crystal & symmetry & case & method & remark & result \\
\hline
MgMoIr2 & P4/mmm, no. 123 & iridium-site palladium, 1 in 16 & GGA-PBEsol & - & DOS near E_F (about ±0.4 eV) 0.565 states/eV per atom \\
HfRhP & P31m & neutral P vacancy (next to 3 Hf and 6 Rh), 27-atom cell & WC & - & DOS near E_F (about ±0.4 eV) 0.468 states/eV per atom \\
B3N2As & P3m1 & neutral B-on-As antisite (site 2 of 2), 48-atom cell & r²SCAN+rVV10 & - & DOS near E_F (about ±0.4 eV) 0.046 states/eV per atom \\
BaGa & P63/mmc, no. 194 & - & r²SCAN & - & DOS near E_F (about ±0.4 eV) 0.869 states/eV per atom \\
Sr2Zn6Sn3 & P31m, no. 157 & neutral vacant zinc site (8-fold site), 33-atom cell & rMS-RPBEl & - & DOS near E_F (about ±0.4 eV) 0.314 states/eV per atom \\
Au5Sn & R32 & Rh substituting for Sn, 1 in 4 & rev-vdW-DF2 & - & DOS near E_F (about ±0.4 eV) 0.388 states/eV per atom \\
UNi2P2 & I4/mmm & neutral P vacancy, 25-atom cell & r²SCAN & doubtful & DOS near E_F (about ±0.4 eV) 0.824 states/eV per atom; electron spin polarization in an energy window around E_F 23.40 %; net magnetic moment of the simulation cell (spin only) 6.046 μ_B; largest on-site spin moment 2.156 μ_B \\
YbNi2P2 & Fmmm & - & r²SCAN & doubtful: the average over energy may be far from the value at the Fermi level itself, and can even change the other way & DOS near E_F (about ±0.4 eV) 1.743 states/eV per atom \\
IrRhAl6 & C2/m & - & LDA & - & DOS near E_F (about ±0.4 eV) 0.224 states/eV per atom \\
CrNiMo2B2 & Pnc2, no. 30 & - & BEEF-vdW & - & DOS near E_F (about ±0.4 eV) 0.712 states/eV per atom \\
MoTiTe4 & P-6m2, no. 187 & neutral lithium interstitial defect, 24-atom cell & r²SCAN & - & DOS near E_F (about ±0.4 eV) 0.370 states/eV per atom \\
NbMoS2Se2 & Pm, no. 6 & - & rVV10 & - & DOS near E_F (about ±0.4 eV) 0.399 states/eV per atom \\
TaMoS2Se2 & P3m1, no. 156 & selenium-site phosphorus (site 1 of 4), 1 in 12 & LDA & - & DOS near E_F (about ±0.4 eV) 0.476 states/eV per atom \\
WTi2SnS8 & C2/m, no. 12 & neutral tungsten interstitial, 36-atom cell & HSE & - & DOS near E_F (about ±0.4 eV) 0.216 states/eV per atom \\
Co6AlGe & P4/mmm, no. 123 & neutral cobalt-on-germanium antisite defect, 32-atom cell & GGA-PBEsol & - & DOS near E_F (about ±0.4 eV) 1.233 states/eV per atom; electron spin polarization in an energy window around E_F -65.28 %; net magnetic moment of the simulation cell (spin only) 33.98 μ_B; largest on-site spin moment 1.714 μ_B \\
NbO & Pm-3m & Zn substituting for Nb, 1 in 12 & PBEsol+U & - & DOS near E_F (about ±0.4 eV) 0.380 states/eV per atom \\
KReBr6 & R-3, no. 148 & - & GGA-PBEsol & - & DOS near E_F (about ±0.4 eV) 0.467 states/eV per atom; electron spin polarization in an energy window around E_F 81.79 %; largest on-site spin moment 1.539 μ_B \\
Pd2InS3 & P-3m1, no. 164 & sulfur-site phosphorus, 1 in 18 & SCAN+rVV10 & - & DOS near E_F (about ±0.4 eV) 0.350 states/eV per atom \\
NbMoO4 & I-4m2 & neutral Mo vacancy, 30-atom cell & GGA-PBEsol & - & DOS near E_F (about ±0.4 eV) 0.358 states/eV per atom \\
Hf2GeSb & P63/mmc & neutral Ge-on-Hf antisite, 32-atom cell & GGA-PBEsol & - & DOS near E_F (about ±0.4 eV) 0.462 states/eV per atom \\
Ir2CoPt & P4mm & - & TASK & - & DOS near E_F (about ±0.4 eV) 1.004 states/eV per atom; electron spin polarization in an energy window around E_F -19.76 %; largest on-site spin moment 2.132 μ_B \\
Ba2MgAu & R3m & Zn substituting for Mg, 1 in 7 & r²SCAN+SOC & - & DOS near E_F (about ±0.4 eV) 0.913 states/eV per atom \\
Pt3Cu2 & R-3m, no. 166 & neutral platinum-on-copper antisite defect, 35-atom cell & SCAN+rVV10 & - & DOS near E_F (about ±0.4 eV) 0.788 states/eV per atom \\
ScCo4Zn & F-43m, no. 216 & neutral cobalt-on-scandium antisite defect, 24-atom cell & r²SCAN & - & DOS near E_F (about ±0.4 eV) 0.891 states/eV per atom; electron spin polarization in an energy window around E_F -60.14 %; net magnetic moment of the simulation cell (spin only) 27.32 μ_B; largest on-site spin moment 2.054 μ_B \\